## SiHI2 adsorbed on Si-terminated IrSi(011) (axes b < a < c) precovered with 4.4 PF3 per nm², supercell area of 1.57 nm²
rev-vdW-DF2 results
remark: an adsorbed state may be short-lived
shortest bond from adsorbate I to surface Ir: 2.81 Å
shortest bond from adsorbate Si to surface Si: 2.41 Å
longest I-Si bond length within the adsorbate: 2.56 Å
Si-H bond length within the adsorbate: 1.48 Å